compound; case; method; remark; log10 of the back-reaction rate constant in s⁻¹ at 400 °C
TiN (100), bare; "reaction [C2H5S]* + MoCl5 → Cl* + [C2H5S]MoCl4* at a full inhibitor layer of diethyl disulfide (bound by Et2S2 → 2 C2H5S*; 2.8 per nm²), less one molecule per cell,, 1.78 nm² cell, gas at 10 Pa"; transition-state theory on r²SCAN+rVV10; "not checked against measurements; from a constrained structure, not a true saddle; in the adsorbed product the ligand only bridges to the surface; with estimated vibrations"; 11.8